Simulation summary

r2SCAN+rVV10 gives P21/c Ba2Bi2O5(10-1) on P4mm PbTiO3(100) an ideal work of separation of 1.33 J/m², a minimum interfacial distance of 1.84 Å and an interface dipole potential step ΔV of -1.95 eV.
r2SCAN+rVV10 predicts that a Ba (110)/TaN-terminated Ta₂N (112̄1) stack has an ideal work of separation of 1.64 J/m², a work of adhesion (capped at twice the metal surface energy) of 0.80 J/m², a wetting angle θ of 0 degrees and a vertical distance across the interface of 2.77 Å.
r2SCAN+rVV10 with HSE06 band edges predicts that P63/mmc Ti(10-11) on I-42d CdSiAs2(110) (remark: this method failed a lab check: a barrier's change between two metals on one substrate) has an electron barrier height of 0.82 eV and a hole barrier height of 0.64 eV.
r2SCAN+rVV10 with HSE06 band edges gives a MgMoN₂ (0001) [P6₃/mmc]/BaCu₂O₂ (100) [I4₁/amd] stack a valence-band edge of MgMoN₂ above that of BaCu₂O₂ of 2.01 eV and a conduction-band edge of MgMoN₂ above that of BaCu₂O₂ of 0.71 eV.